{"compound": "monoclinic ZrNb4STe9", "space_group": "Cm", "method": "r2SCAN+rVV10", "volume [Å³ per atom]": 27}
{"compound": "rhombohedral cadmium tin oxide CdSnO3", "space_group": "R-3c", "system": "+2% isotropic strain within the (0001) plane", "method": "SevenNet-0+D3(BJ) (machine-learned potential)", "volume [Å³ per atom]": 13}
{"compound": "hexagonal intermetallic Mo2Ru3Ni3", "space_group": "P-6m2", "method": "DFT (r2SCAN)", "volume [Å³ per atom]": 13}
{"compound": "LaSm3N4", "space_group": "Pm-3m", "method": "DFT (r2SCAN)", "volume [Å³ per atom]": 17}